Simulation summary

With r2SCAN, we obtain for a Zn atom (bonded to 4 O; 3.83 Å from the defect) at an O vacancy holding one H (charge +1; as H on metal; the missing O was bonded to 1 In and 2 Zn; nearest metals Zn at 2.0 Å, In at 2.1 Å, Zn at 2.3 Å, Ga at 2.8 Å and Ga at 3.0 Å) in InGaZnO4 in the amorphous phase (remark: not checked against measurements; a learned potential made the glass; without the cell's charged background, about 0.2 eV higher per unit of positive charge; with the core hole its sign may differ) an initial-state zinc 1s core-electron binding energy minus its mean value in the film without defects of 0.15 eV and an initial-state contribution to the Zn 1s binding energy shift, referenced to the same atom with no defect present of 0.09 eV.